Calculated properties

Q: What does HSE06 give for Ca2Cu3Si (space group R-3m) (remark: without LO-TO splitting)?
A: The ω_max(Γ) is 249 cm-1.

Task: estimate the HSE06 result for Cs2K2Mg4SbAs3 (space group I4mm) (+1.5% equibiaxial strain in (001)) (remark: without LO-TO splitting).
Answer: ω_max(Γ) 302 cm-1

Q: What does PET-OMat-S (machine-learned potential) give for ZrNi2Si2 (space group I4/mmm) (remark: without LO-TO splitting)?
A: The ω_max(Γ) is 483 cm-1.

Task: estimate the Stillinger-Weber (force field) result for HgCdTe2 (space group Cm) (remark: without LO-TO splitting).
Answer: ω_max(Γ) 196 cm-1

Task: estimate the r²SCAN result for TiNiIrSn (space group I-4m2) (at the lattice parameters of TiIrRhSn) (remark: doubtful: differences from other cells or methods may come from unequal k-meshes, smearings or other settings; without LO-TO splitting).
Answer: ω_max(Γ) 251 cm-1

Task: estimate the vdW-DF-cx result for MoPt2 (space group Immm) (+1.6% equibiaxial strain in (100)) (remark: without LO-TO splitting).
Answer: ω_max(Γ) 171 cm-1

Q: What does BEEF-vdW give for InSbCl6 (space group P312) (remark: without LO-TO splitting)?
A: The ω_max(Γ) is 247 cm-1.

Q: What does HSE06 give for KZn2BO3Cl2 (space group R32) (-0.75% equibiaxial strain in (0001)) (remark: without LO-TO splitting)?
A: The ω_max(Γ) is 1297 cm-1.

Q: What does WC give for Ag2PbCl4 (space group C2/m) (remark: without LO-TO splitting)?
A: The ω_max(Γ) is 229 cm-1.

Q: What does r²SCAN give for ZnCoP2O7 (space group P1) (remark: without LO-TO splitting)?
A: The ω_max(Γ) is 1131 cm-1.

Task: estimate the HSE03+SOC result for BaZnGa2Al (space group I-4m2) (remark: without LO-TO splitting).
Answer: ω_max(Γ) 248 cm-1

Q: What does r²SCAN+D3(BJ) give for HfSnPtSe6 (space group R3) (+2.4% equibiaxial strain in (0001)) (remark: without LO-TO splitting)?
A: The ω_max(Γ) is 220 cm-1.

Task: estimate the r²SCAN result for Zr4LiCu (space group Cmmm) (remark: without LO-TO splitting).
Answer: ω_max(Γ) 410 cm-1

Task: estimate the r²SCAN result for AlB2-type HfB2 (space group P6/mmm) (remark: without LO-TO splitting).
Answer: ω_max(Γ) 816 cm-1

Task: estimate the SevenNet-0 (machine-learned potential) result for Mg2BeBN3 (space group P6_3/mmc) (remark: without LO-TO splitting).
Answer: ω_max(Γ) 1876 cm-1

Task: estimate the MACE-MPA-0 (machine-learned potential) result for GeSi10C (space group P3m1) (-2% equibiaxial strain in (0001)) (remark: without LO-TO splitting).
Answer: ω_max(Γ) 647 cm-1